PBEsol ΔSCF on r²SCAN+rVV10 geometries gives a surface Hf atom (bonded to 5 O, and to O of the adsorbate; 1.5 Å below the adsorbate-free surface's top heavy atom) beside intact adsorbed butanal on OH-terminated m-HfO₂(-111) (terminal OH: 2.3 nm⁻², bridging OH: 2.3 nm⁻²) (surface concentration Γ = 0.76 nm⁻²) (remark: its lab check passed, but had no case like this; its calibration, in a metal, may not carry over; a bond of the surface opens; less sure for a transition metal in a compound) an EB(Hf 4f7/2) (adsorbate-free surface E_vac = 0, calibrated to one experimental line) of 20.83 eV.